Crystal; Functional; Remark; log10 of the hole concentration in cm⁻³; log10 of the compensating charge density in cm⁻³; Supersaturation (μ − μ_sat) [eV]
4H-SiC crystal grown in hydrogen (10^−1.7 bar, 1875 °C, anion share 1) with Al incorporated at 10^17.8 cm⁻³; HSE06 defect energies in mass action; hydrogen from H2 or its compound with the anion, whichever gives it the lower chemical potential; 16.91; 12.85; -1.55